Relaxed structures from a DFT study of the reaction AlMe3 → AlMe2* + Me* (dissociative adsorption) on bare Ti(0001)

They can include metastable forms and reference structures, such as a clean host or a free molecule. Learned potentials proposed many of the starting structures, and made any amorphous part.

A slab (AlC3H9Ti64, net moment 6.3 μB), relaxed in r2SCAN+rVV10 with the first 32 atoms held:
77
Lattice="11.7103 0 0 -5.8552 10.1414 0 0 0 25" pbc="T T F"
Ti 0 1.69 6
Ti 2.928 1.69 6
Ti 5.855 1.69 6
Ti 8.783 1.69 6
Ti -1.464 4.226 6
Ti 1.464 4.226 6
Ti 4.391 4.226 6
Ti 7.319 4.226 6
Ti -2.928 6.761 6
Ti 0 6.761 6
Ti 2.928 6.761 6
Ti 5.855 6.761 6
Ti -4.391 9.296 6
Ti -1.464 9.296 6
Ti 1.464 9.296 6
Ti 4.391 9.296 6
Ti 1.464 0.845 8.313
Ti 4.391 0.845 8.313
Ti 7.319 0.845 8.313
Ti 10.246 0.845 8.313
Ti 0 3.381 8.313
Ti 2.928 3.381 8.313
Ti 5.855 3.381 8.313
Ti 8.783 3.381 8.313
Ti -1.464 5.916 8.313
Ti 1.464 5.916 8.313
Ti 4.391 5.916 8.313
Ti 7.319 5.916 8.313
Ti -2.928 8.451 8.313
Ti 0 8.451 8.313
Ti 2.928 8.451 8.313
Ti 5.855 8.451 8.313
Ti 0.041 1.652 10.746
Ti 5.851 1.688 10.651
Ti 8.829 1.74 10.748
Ti 4.34 4.238 10.7
Ti 7.385 4.239 10.748
Ti 2.899 6.744 10.734
Ti -2.942 6.815 10.746
Ti 1.448 9.245 10.698
Ti 2.972 1.684 10.795
Ti -1.527 4.19 10.804
Ti 1.447 4.202 10.79
Ti 5.835 6.713 10.779
Ti -0.03 6.758 10.788
Ti -4.386 9.299 10.775
Ti -1.448 9.337 10.794
Ti 4.341 9.305 10.779
Ti 7.354 0.813 12.846
Ti 5.846 3.428 12.847
Ti -0.063 3.338 12.949
Ti -1.534 5.883 12.948
Ti 4.317 5.911 12.928
Ti 2.886 8.39 12.927
Ti 5.85 8.449 12.941
Ti 1.514 0.86 12.979
Ti 4.552 0.937 13.03
Ti 10.283 0.886 12.987
Ti 2.967 3.371 13.004
Ti 1.42 5.892 12.959
Ti 7.37 5.925 12.987
Ti -2.891 8.485 12.978
Ti 0.01 8.488 13.002
Ti 8.575 3.259 13.271
H 8.781 0.382 14.43
H 6.189 4.877 14.438
H 9.595 2.074 14.65
H 8.061 4.738 14.651
C 8.602 1.476 14.767
C 7.049 4.175 14.768
Al 6.47 2.045 15.059
H 8.606 1.325 15.853
H 6.924 4.247 15.855
C 6.158 1.89 16.994
H 5.987 0.849 17.282
H 5.265 2.45 17.284
H 6.988 2.265 17.601

A slab (AlC3H9Ti64, net moment 6.3 μB), relaxed in r2SCAN+rVV10 with the first 32 atoms held:
77
Lattice="11.7103 0 0 -5.8552 10.1414 0 0 0 25" pbc="T T F"
Ti 0 1.69 6
Ti 2.928 1.69 6
Ti 5.855 1.69 6
Ti 8.783 1.69 6
Ti -1.464 4.226 6
Ti 1.464 4.226 6
Ti 4.391 4.226 6
Ti 7.319 4.226 6
Ti -2.928 6.761 6
Ti 0 6.761 6
Ti 2.928 6.761 6
Ti 5.855 6.761 6
Ti -4.391 9.296 6
Ti -1.464 9.296 6
Ti 1.464 9.296 6
Ti 4.391 9.296 6
Ti 1.464 0.845 8.313
Ti 4.391 0.845 8.313
Ti 7.319 0.845 8.313
Ti 10.246 0.845 8.313
Ti 0 3.38 8.313
Ti 2.928 3.38 8.313
Ti 5.855 3.38 8.313
Ti 8.783 3.38 8.313
Ti -1.464 5.916 8.313
Ti 1.464 5.916 8.313
Ti 4.391 5.916 8.313
Ti 7.319 5.916 8.313
Ti -2.928 8.451 8.313
Ti 0 8.451 8.313
Ti 2.928 8.451 8.313
Ti 5.855 8.451 8.313
Ti 1.455 9.291 10.648
Ti 5.802 1.703 10.699
Ti 8.849 1.702 10.748
Ti 4.366 4.209 10.734
Ti -1.478 4.278 10.746
Ti 2.912 6.707 10.698
Ti -4.353 9.258 10.745
Ti 4.434 9.347 10.748
Ti -0.065 1.651 10.807
Ti 2.908 1.667 10.789
Ti 1.435 4.221 10.789
Ti 7.3 4.176 10.779
Ti -2.926 6.762 10.777
Ti 0.014 6.801 10.796
Ti 5.802 6.769 10.779
Ti -1.422 9.288 10.796
Ti 7.311 0.888 12.844
Ti 2.961 8.422 12.843
Ti 1.399 0.801 12.948
Ti -0.07 3.345 12.948
Ti 5.781 3.375 12.93
Ti 4.349 5.854 12.928
Ti 7.313 5.912 12.941
Ti 4.43 0.836 13
Ti 2.886 3.356 12.959
Ti 8.834 3.392 12.985
Ti -1.429 5.95 12.98
Ti 1.475 5.953 13.001
Ti -2.881 8.465 12.981
Ti 0.16 8.544 13.032
Ti 5.89 8.49 12.985
Ti 10.038 0.724 13.275
H 7.649 2.342 14.427
H 4.388 7.986 14.425
H 9.52 2.205 14.654
H 5.206 9.676 14.652
C 8.508 1.643 14.767
C 4.213 9.08 14.766
Al 2.083 9.652 15.058
H 8.375 1.723 15.853
H 4.218 8.924 15.852
C 1.79 9.482 16.994
H 1.731 8.431 17.287
H 0.846 9.949 17.287
H 2.583 9.944 17.592

A slab (AlC3H9Ti64, net moment 5.1 μB), relaxed in r2SCAN+rVV10 with the first 32 atoms held:
77
Lattice="11.7103 0 0 -5.8552 10.1414 0 0 0 25" pbc="T T F"
Ti 0 1.69 6
Ti 2.928 1.69 6
Ti 5.855 1.69 6
Ti 8.783 1.69 6
Ti -1.464 4.226 6
Ti 1.464 4.226 6
Ti 4.391 4.226 6
Ti 7.319 4.226 6
Ti -2.928 6.761 6
Ti 0 6.761 6
Ti 2.928 6.761 6
Ti 5.855 6.761 6
Ti -4.391 9.296 6
Ti -1.464 9.296 6
Ti 1.464 9.296 6
Ti 4.391 9.296 6
Ti 1.464 0.845 8.313
Ti 4.391 0.845 8.313
Ti 7.319 0.845 8.313
Ti 10.246 0.845 8.313
Ti 0 3.381 8.313
Ti 2.928 3.381 8.313
Ti 5.855 3.381 8.313
Ti 8.783 3.381 8.313
Ti -1.464 5.916 8.313
Ti 1.464 5.916 8.313
Ti 4.391 5.916 8.313
Ti 7.319 5.916 8.313
Ti -2.928 8.451 8.313
Ti 0 8.451 8.313
Ti 2.928 8.451 8.313
Ti 5.855 8.451 8.313
Ti 0.007 6.611 10.638
Ti -1.583 9.364 10.619
Ti 5.855 6.766 10.725
Ti 1.597 9.404 10.674
Ti 5.895 1.595 10.813
Ti -0.003 1.682 10.756
Ti 2.964 1.73 10.794
Ti 8.734 1.735 10.826
Ti -1.52 4.218 10.793
Ti 1.512 4.235 10.81
Ti 4.388 4.212 10.755
Ti 7.33 4.238 10.754
Ti -2.845 6.816 10.774
Ti 2.842 6.822 10.786
Ti -4.385 9.26 10.776
Ti 4.405 9.252 10.792
Ti -0.005 8.449 12.524
Ti 1.473 0.834 12.941
Ti 5.872 3.344 12.948
Ti 4.361 5.944 12.904
Ti 7.349 5.965 12.898
Ti 5.885 8.426 12.948
Ti 4.442 0.741 13
Ti 10.216 0.831 12.975
Ti -0.016 3.389 12.952
Ti 2.953 3.383 13.011
Ti 8.727 3.39 13.045
Ti -1.421 5.967 13.023
Ti -2.826 8.468 13.041
Ti 1.405 5.988 13.054
Ti 2.834 8.473 13.074
Ti 7.332 0.783 13.221
C 7.218 2.729 14.739
C 3.173 10.045 14.771
Al -0.156 8.359 14.952
H 6.396 3.364 15.128
H 9.921 0.444 15.152
H 8.115 3.135 15.246
H 3.321 9.015 15.165
H 7.025 1.771 15.259
H 8.209 0.284 15.398
C -0.089 8.399 16.917
H 0.777 7.851 17.3
H -0.03 9.422 17.3
H -0.983 7.942 17.35

A slab (AlC3H9Ti64, net moment 4.6 μB), relaxed in r2SCAN+rVV10 with the first 32 atoms held:
77
Lattice="11.7103 0 0 -5.8552 10.1414 0 0 0 25" pbc="T T F"
Ti 0 1.69 6
Ti 2.928 1.69 6
Ti 5.855 1.69 6
Ti 8.783 1.69 6
Ti -1.464 4.226 6
Ti 1.464 4.226 6
Ti 4.391 4.226 6
Ti 7.319 4.226 6
Ti -2.928 6.761 6
Ti 0 6.761 6
Ti 2.928 6.761 6
Ti 5.855 6.761 6
Ti -4.391 9.296 6
Ti -1.464 9.296 6
Ti 1.464 9.296 6
Ti 4.391 9.296 6
Ti 1.464 0.845 8.313
Ti 4.391 0.845 8.313
Ti 7.319 0.845 8.313
Ti 10.246 0.845 8.313
Ti 0 3.381 8.313
Ti 2.928 3.381 8.313
Ti 5.855 3.381 8.313
Ti 8.783 3.381 8.313
Ti -1.464 5.916 8.313
Ti 1.464 5.916 8.313
Ti 4.391 5.916 8.313
Ti 7.319 5.916 8.313
Ti -2.928 8.451 8.313
Ti 0 8.451 8.313
Ti 2.928 8.451 8.313
Ti 5.855 8.451 8.313
Ti -1.331 4.307 10.637
Ti 7.186 4.311 10.641
Ti 8.764 1.528 10.67
Ti 2.94 1.684 10.743
Ti -0.076 1.744 10.786
Ti 5.956 1.729 10.799
Ti 1.465 4.172 10.759
Ti 4.388 4.175 10.798
Ti -2.932 6.677 10.789
Ti -0.024 6.817 10.787
Ti 2.931 6.761 10.766
Ti 5.885 6.797 10.8
Ti -4.4 9.287 10.776
Ti -1.455 9.282 10.77
Ti 1.413 9.336 10.792
Ti 4.441 9.298 10.785
Ti 8.782 3.39 12.524
Ti 1.44 0.864 12.928
Ti 1.436 5.865 12.909
Ti -2.913 8.418 12.948
Ti 4.455 0.897 12.966
Ti 10.191 0.921 13.017
Ti 2.892 3.372 12.951
Ti 7.357 5.837 13.048
Ti -1.491 5.865 13.031
Ti 4.427 5.901 12.953
Ti 2.875 8.51 12.972
Ti 5.846 8.455 13.017
Ti 5.97 3.344 13.078
Ti -0.107 3.396 13.051
Ti 0.059 8.477 13.054
Ti 7.318 0.923 13.246
C 5.615 1.809 14.801
C 1.54 9.12 14.782
Al 8.895 3.484 14.951
H 4.703 1.282 15.157
H 5.477 2.842 15.189
H 2.371 8.491 15.161
H 0.642 8.682 15.262
H 1.7 10.065 15.329
H 6.411 1.414 15.448
C 8.801 3.437 16.914
H 8.81 2.411 17.294
H 7.89 3.918 17.281
H -2.06 3.958 17.365

A slab (AlC3H9Ti64, net moment 4.3 μB), relaxed in r2SCAN+rVV10 with the first 32 atoms held:
77
Lattice="11.7103 0 0 -5.8552 10.1414 0 0 0 25" pbc="T T F"
Ti 0 1.69 6
Ti 2.928 1.69 6
Ti 5.855 1.69 6
Ti 8.783 1.69 6
Ti -1.464 4.226 6
Ti 1.464 4.226 6
Ti 4.391 4.226 6
Ti 7.319 4.226 6
Ti -2.928 6.761 6
Ti 0 6.761 6
Ti 2.928 6.761 6
Ti 5.855 6.761 6
Ti -4.391 9.296 6
Ti -1.464 9.296 6
Ti 1.464 9.296 6
Ti 4.391 9.296 6
Ti 1.464 0.845 8.313
Ti 4.391 0.845 8.313
Ti 7.319 0.845 8.313
Ti 10.246 0.845 8.313
Ti 0 3.38 8.313
Ti 2.928 3.38 8.313
Ti 5.855 3.38 8.313
Ti 8.783 3.38 8.313
Ti -1.464 5.916 8.313
Ti 1.464 5.916 8.313
Ti 4.391 5.916 8.313
Ti 7.319 5.916 8.313
Ti -2.928 8.451 8.313
Ti 0 8.451 8.313
Ti 2.928 8.451 8.313
Ti 5.855 8.451 8.313
Ti 5.843 1.56 10.686
Ti 4.278 4.306 10.656
Ti 7.419 4.293 10.659
Ti -4.402 9.267 10.717
Ti -0.023 1.693 10.757
Ti 3.045 1.719 10.809
Ti 8.704 1.736 10.782
Ti -1.454 4.2 10.795
Ti 1.456 4.157 10.788
Ti -0.016 6.74 10.757
Ti 5.858 6.696 10.76
Ti -2.912 6.787 10.79
Ti 2.95 6.814 10.799
Ti 1.542 9.299 10.764
Ti 4.376 9.291 10.772
Ti -1.499 9.375 10.79
Ti 5.83 3.359 12.605
Ti 1.498 0.847 12.883
Ti 1.495 5.893 12.939
Ti 5.859 8.419 12.914
Ti -2.924 8.486 12.943
Ti -0.004 8.466 12.876
Ti 10.171 0.841 12.974
Ti 7.253 0.865 13.03
Ti -0.012 3.356 12.997
Ti 3.031 3.372 13.017
Ti 8.701 3.402 12.998
Ti -1.472 5.894 12.988
Ti 4.428 5.872 13.013
Ti 7.303 5.886 12.987
Ti 2.938 8.485 13.063
Ti 4.444 0.924 13.386
C 8.767 0.042 14.699
H 7.886 0.562 15.136
Al 5.481 2.752 15.093
H 3.991 0.024 15.235
H 9.62 0.555 15.186
H 2.894 9.191 15.196
C 4.472 0.933 15.676
H 5.244 0.526 16.338
H 3.694 1.366 16.313
C 5.916 3.415 16.893
H 6.433 4.375 16.853
H 6.561 2.711 17.43
H 5.013 3.547 17.498
